Calculated properties

HSE predicts that the Y_{Al}-B_{Al} associate in aluminum nitride (AlN) (charge -1, spin 1/2, about Cs symmetry, nucleus: N with 1 B at 1.52 Å, 2 Al at 1.86 Å and 1 Y at 2.17 Å, 1.52 Å from the atom with the most spin) has a principal ¹⁴N hyperfine value (smallest in size) of 0.43 MHz, a principal ¹⁴N hyperfine value (middle in size) of 0.60 MHz, a principal ¹⁴N hyperfine value (largest in size) of 7.74 MHz and a core-polarization part of the isotropic ¹⁴N hyperfine coupling of -1.64 MHz.